First-principles data

r2SCAN+U run on Cu2MoO5 (space group C2/m) finished: ρ = 4.69 g/cm^3, formation energy ΔEcp relative to the most competing phases = 28 meV/atom
r²SCAN run on hexagonal ZrMn6Sn6 (space group P6/mmm, #191) finished: ρ = 7.69 g/cm^3, formation energy ΔEcp relative to the most competing phases = 7 meV/atom, cohesive energy = 3.57 eV per atom, N(EF) = 0.75 per eV per atom
r²SCAN run on Li2SrCl4 (space group I-42d) finished: ρ = 2.48 g/cm^3, formation energy ΔEcp relative to the most competing phases = 36 meV/atom, cohesive energy = 3.82 eV per atom
r²SCAN run on rhombohedral Fe8Al (space group R-3, #148) finished: ρ = 7.36 g/cm^3, formation energy ΔEcp relative to the most competing phases = 1 meV/atom, cohesive energy = 4.64 eV per atom, N(EF) = 0.50 per eV per atom
r²SCAN run on Zr2TlC MAX phase finished: ρ = 8.93 g/cm^3, formation energy ΔEcp relative to the most competing phases = -63 meV/atom, cohesive energy = 6.02 eV per atom, N(EF) = 0.28 per eV per atom [experiment: density 9.17 g/cm³ (M2AX (211 MAX phase), theoretical density from lattice parameters)]
r2SCAN+rVV10 run on hexagonal Sc2AsSe (space group P6_3/mmc, #194) finished: ρ = 4.96 g/cm^3, formation energy ΔEcp relative to the most competing phases = -11 meV/atom, cohesive energy = 5.34 eV per atom, N(EF) = 0.52 per eV per atom
r²SCAN run on tetragonal CaPd2Si2 (space group I4/mmm, #139) finished: ρ = 5.90 g/cm^3, formation energy ΔEcp relative to the most competing phases = -47 meV/atom, cohesive energy = 4.74 eV per atom, N(EF) = 0.51 per eV per atom
r²SCAN run on cristobalite-type BAsO4 (space group I-4, #82) finished: ρ = 3.63 g/cm^3, formation energy ΔEcp relative to the most competing phases = -50 meV/atom, cohesive energy = 5.18 eV per atom [experiment: density 3.64 g/cm³ (tetragonal, 298 K)]
r²SCAN run on orthorhombic SrCa(CO3)2 (space group Pmc2_1, #26) finished: ρ = 3.41 g/cm^3, formation energy ΔEcp relative to the most competing phases = 7 meV/atom, cohesive energy = 6.06 eV per atom
r2SCAN+rVV10 run on CuSb2F12 (space group P-1) finished: ρ = 4.65 g/cm^3, formation energy ΔEcp relative to the most competing phases = -24 meV/atom, cohesive energy = 3.68 eV per atom
r2SCAN+rVV10 run on tetragonal Ba4Ti3O10 (space group I4/mmm, #139) finished: ρ = 6.09 g/cm^3, formation energy ΔEcp relative to the most competing phases = 2 meV/atom, cohesive energy = 6.50 eV per atom
r2SCAN+rVV10 run on RbAuTe (space group P63/mmc) finished: ρ = 6.92 g/cm^3, formation energy ΔEcp relative to the most competing phases = -48 meV/atom, cohesive energy = 3.12 eV per atom, N(EF) = 0.02 per eV per atom
r²SCAN run on tetragonal Cr5BeB4 (space group P4/m, #83) finished: ρ = 6.12 g/cm^3, formation energy ΔEcp relative to the most competing phases = 16 meV/atom, cohesive energy = 4.96 eV per atom, N(EF) = 0.26 per eV per atom
r²SCAN run on ErZnAsO (space group P4/nmm) finished: ρ = 8.01 g/cm^3, formation energy ΔEcp relative to the most competing phases = -15 meV/atom
r²SCAN run on hexagonal Hf9W4As (space group P6_3/mmc, #194) finished: ρ = 14.17 g/cm^3, formation energy ΔEcp relative to the most competing phases = -3 meV/atom, cohesive energy = 6.85 eV per atom, N(EF) = 0.55 per eV per atom
r²SCAN run on YCrO3 (space group Pnma) finished: ρ = 5.75 g/cm^3, formation energy ΔEcp relative to the most competing phases = -58 meV/atom, cohesive energy = 6.44 eV per atom [experiment: density 5780 kg/m³]
r²SCAN run on Zr2Co2In (space group P4/mbm) finished: ρ = 7.91 g/cm^3, formation energy ΔEcp relative to the most competing phases = 1 meV/atom, cohesive energy = 4.99 eV per atom, N(EF) = 0.74 per eV per atom
r2SCAN+U+rVV10 run on CuCrO4 (space group Cmcm) finished: ρ = 4.31 g/cm^3, formation energy ΔEcp relative to the most competing phases = -23 meV/atom
r2SCAN+rVV10 run on tetragonal BeZnSi2P4 (space group I-4, #82) finished: ρ = 2.99 g/cm^3, formation energy ΔEcp relative to the most competing phases = 10 meV/atom, cohesive energy = 4.09 eV per atom
r2SCAN+rVV10 run on BaBi2W2Mo2O16 (space group C2/c), no spin finished: ρ = 7.04 g/cm^3, cohesive energy = 5.79 eV per atom
r2SCAN+rVV10 run on tetragonal CuGa2AsTe2 (space group I-4m2, #119) finished: ρ = 5.82 g/cm^3, formation energy ΔEcp relative to the most competing phases = 17 meV/atom, cohesive energy = 3.39 eV per atom
r²SCAN run on MgGeF6 (space group R-3) finished: ρ = 3.68 g/cm^3, formation energy ΔEcp relative to the most competing phases = -120 meV/atom, cohesive energy = 4.50 eV per atom
r²SCAN run on orthorhombic Ba2CaRh (space group Immm, #71) finished: ρ = 4.00 g/cm^3, formation energy ΔEcp relative to the most competing phases = 18 meV/atom, cohesive energy = 3.14 eV per atom, N(EF) = 0.71 per eV per atom
r2SCAN+rVV10 run on triclinic CdSnGeAsP (space group P1, #1) finished: ρ = 5.72 g/cm^3, formation energy ΔEcp relative to the most competing phases = 82 meV/atom, cohesive energy = 3.15 eV per atom
r²SCAN run on monoclinic Y3GaTe2 (space group C2/m, #12) finished: ρ = 5.72 g/cm^3, formation energy ΔEcp relative to the most competing phases = 13 meV/atom, cohesive energy = 4.62 eV per atom, N(EF) = 0.22 per eV per atom
r²SCAN run on tetragonal La3Nb2N6 (space group I4/mmm, #139) finished: ρ = 6.81 g/cm^3, formation energy ΔEcp relative to the most competing phases = -208 meV/atom, cohesive energy = 6.41 eV per atom, N(EF) = 0.17 per eV per atom
r²SCAN run on cubic Ti3Ni4As4 (space group P-43m, #215) finished: ρ = 6.55 g/cm^3, formation energy ΔEcp relative to the most competing phases = 10 meV/atom, cohesive energy = 4.76 eV per atom
r2SCAN+rVV10 run on cubic CaIn2O4 (space group Fd-3m, #227) finished: ρ = 5.59 g/cm^3, formation energy ΔEcp relative to the most competing phases = 34 meV/atom, cohesive energy = 5.00 eV per atom
r2SCAN+rVV10 run on orthorhombic K2ZnTe2 (space group Ibam, #72) finished: ρ = 3.81 g/cm^3, formation energy ΔEcp relative to the most competing phases = -51 meV/atom, cohesive energy = 2.74 eV per atom
r²SCAN run on monoclinic GdAsO3 (space group P2_1/c, #14) finished: ρ = 7.17 g/cm^3, formation energy ΔEcp relative to the most competing phases = 43 meV/atom, cohesive energy = 5.63 eV per atom
r²SCAN run on orthorhombic Co2Ga (space group Cmcm, #63) finished: ρ = 8.64 g/cm^3, formation energy ΔEcp relative to the most competing phases = 139 meV/atom, cohesive energy = 4.08 eV per atom, N(EF) = 0.59 per eV per atom
r2SCAN+rVV10 run on simple cubic Sn, treated as non-magnetic finished: ρ = 7.02 g/cm^3, cohesive energy = 3.37 eV per atom, N(EF) = 0.534 per eV per atom [experiment: Sn (I41/amd): cohesive energy 303 kJ/mol (atomisation enthalpy); Sn (white tin (tetragonal), I41/amd): density 7.31 g/cm³]